DFT results

formula & symmetry & case & functional & remark & result \\
\hline
Hf-Al compound Hf$_{5}$Al$_{11}$ & P4mm, no. 99 & Sn$_\text{Al}$ center (site 2 of 7), substituted fraction x = 1/22 & DFT (PBEsol) & - & substitution energy 0.70 eV \\
Fe3Pt2Ni & P4/mmm & (110) surface, 3.7 Å film & r2SCAN meta-GGA & doubtful & spin polarisation near the Fermi level -57.72 % \\
Y2NCl3 & Pbcn & neutral Cl vacancy (3-fold site), 24-atom cell & DFT (PBEsol) & - & net spin moment of the cell 1 μB; largest spin moment on one atom 0.073 μB \\
LaGe5 & Immm & - & r2SCAN+SOC & - & density of states within about 0.4 eV of the Fermi level 0.393 states/eV per atom \\
Hf-Co-Al compound HfCoAl$_{5}$ & P4/mmm, no. 123 & - & HSE06 hybrid DFT & - & density of states within about 0.4 eV of the Fermi level 0.250 states/eV per atom \\
Ba$_{2}$CaRuO$_{6}$ (barium calcium ruthenium oxide) & Fm-3m, no. 225 & - & r2SCAN+D3(BJ)-ATM & not the ground state & density of states within about 0.4 eV of the Fermi level 0.334 states/eV per atom; spin polarisation near the Fermi level 97.37 %; largest spin moment on one atom 1.199 μB \\
(11-20) ordered BaAgAs$_{0.5}$Sb$_{0.5}$ surface & P-6m2, no. 187 & 4.7 Å thick & r2SCAN meta-GGA & - & ionization potential 3.64 eV \\
ZrSSe & P2/m & neutral S vacancy, 24-atom cell, from the pure elements & SevenNet-l3i5 (machine-learned potential) & doubtful: it includes the strain energy of another functional's geometry & defect formation energy 2.20 eV \\
Cu$_{8}$Si (copper silicide) & I4/mmm, no. 139 & (110)-oriented surface, 16.0 Å thick & DFT (PBEsol) & - & surface energy 1.83 J/m² \\
PdNi2InSb & P3m1 & - & PET-OMat-S (machine-learned potential) & - & bulk modulus 119 GPa \\
La-Zn-In compound La$_{3}$ZnIn$_{2}$ & P4/mmm, no. 123 & - & DFT (PBEsol) & - & lowest optical phonon at the zone centre (negative if imaginary) 61.23 cm⁻¹ \\
(001) cobalt phosphoselenide surface & Pbca, no. 61 & 11.1 Å thick & r2SCAN meta-GGA & - & mean distance to the nearest neighbour 2.217 Å; distance between the film's outermost nuclei 9.448 Å; shortest distance between two atoms 2.120 Å \\
Zn-In-Ga compound ZnInGa & P4/nmm, no. 129 & - & r2SCAN meta-GGA & - & volume 19.6 Å³ per atom \\
(11-20) AgF$_{2}$H surface & R-3m, no. 166 & 5.5 Å thick & HSE06@PBE & - & calculated band gap 4.07 eV \\
Ag-Zn-Al compound Ag$_{3}$Zn$_{3}$Al & P6$_{3}$/m, no. 176 & Al$_\text{Zn}^{×}$ center, 28-atom supercell, referenced to the pure elements & PET-OMAD-S (machine-learned potential) & - & defect formation energy 0.05 eV \\
(100) cesium tetrabromogallate surface & Pnma, no. 62 & 6.1 Å thick & HSE06 hybrid DFT & - & calculated smallest direct gap 5.214 eV \\
(001) PbVO$_{3}$Cl surface & Pnma, no. 62 & 10.7 Å thick & DFT (PBEsol) & - & ionization potential 7.24 eV \\
Pt-Pd-Au-Bi compound PtPdAuBi & F-43m, no. 216 & - & r2SCAN meta-GGA & doubtful & density of states within about 0.4 eV of the Fermi level 0.359 states/eV per atom \\
ordered In$_{0.2}$Ga$_{0.8}$As$_{0.4}$Sb$_{0.6}$ & I-4m2, no. 119 & - & HSE06 hybrid DFT & - & calculated smallest direct gap 0.445 eV; hole mass (harmonic mean over directions) 0.073 m_e \\
LuAgTe$_{2}$ (lutetium silver telluride) & P-42$_{1}$m, no. 113 & (100)-oriented surface, 3.4 Å thick & HSE06+BSE & doubtful & binding energy of the lowest direct exciton 1.095 eV; energy of the lowest bright exciton 1.080 eV \\
La$_{4}$B$_{2}$O$_{3}$N$_{2}$ & Cm, no. 8 & - & SevenNet-l3i5 (machine-learned potential) & - & energy of formation -2.12 eV per atom \\
Fe2Co & P-3m1 & - & DFT (PBEsol) & - & volume 11.0 Å³ per atom \\
Hf$_{4}$Zr$_{3}$C$_{2}$N$_{5}$ & I4mm, no. 107 & - & DFT (PBEsol) & - & elastic constant C33 581.3 GPa; elastic constant C44 148.6 GPa; Poisson's ratio (Hill average) 0.227 \\
cobalt chromate & C2/c, no. 15 & vanadium substitutional on Cr, substituted fraction x = 1/6 & r2SCAN meta-GGA & doubtful: the cells may be in different spin or electronic states, so their differences needn't come from the stated change & substitution energy -1.12 eV \\